{"formula": "reaction Ir(cod)Cp(g) + 5/11 (CH3)3CNH2(g) → Ir(s) + 1.795 cod(g) + 5/11 HCN(g)", "case": "cod: 1,5-cyclooctadiene", "xc": "optB88-vdW//rev-vdW-DF2", "remark": "this method missed its lab check, putting depositions too far uphill", "ΔE_rxn (electronic) [eV]": 0.48, "ΔG_rxn (200 °C, each gas at 1 bar) [eV]": -0.23, "ΔG_rxn (300 °C, each gas at 1 bar) [eV]": -0.37, "ΔG_rxn (400 °C, each gas at 1 bar) [eV]": -0.52}